DFT results

Q: What does HSE06 (relaxed in HSE06) + transition-state theory with r²SCAN prefactors give for O-vacancy defect in a-In-Ga-Zn-O of metal composition In:Ga:Zn = 2:1:1 (atomic) (remark: a learned potential made the glass; not checked against measurements)?
A: The standard deviation over samples of E_a for defect diffusion, charge state +2, T from 100 to 400 °C is 0.17 eV.

Q: What does HISS + transition-state theory with r²SCAN prefactors give for hydrogen interstitial (H_i) in a-In-Ga-Zn-O with In:Ga:Zn = 2:2:1 (remark: a learned potential made the glass; the activation energy is too high, to judge by measurements)?
A: The standard deviation over samples of E_a for defect diffusion, charge state +1, T from 100 to 400 °C is 0.22 eV.

Q: What does DD-PBE0 + transition-state theory with r²SCAN prefactors give for an O vacancy in amorphous In-Ga-Zn oxide (In:Ga:Zn = 2:1:2) (remark: a learned potential made the glass; not checked against measurements)?
A: The standard deviation over samples of E_a for defect diffusion, charge state +2, T from 100 to 400 °C is 0.10 eV.

Q: What does HSE06 (relaxed in HSE06) + transition-state theory with r²SCAN prefactors give for hydrogen interstitial (H_i) in amorphous In-Zn oxide with In:Zn = 5:1 (remark: a learned potential made the glass; the activation energy is too high, to judge by measurements; some of HISS's saddles weren't converged)?
A: The standard deviation over samples of E_a for defect diffusion, charge state +1, T from 100 to 400 °C is 0.12 eV.

Task: estimate the r²SCAN + transition-state theory result for hydrogen interstitial (H_i) in amorphous Ga-Zn oxide with Ga:Zn = 2:1 (remark: a learned potential made the glass; the activation energy is too high, to judge by measurements).
Answer: standard deviation over samples of E_a for defect diffusion, charge state +1, T from 100 to 400 °C 0.14 eV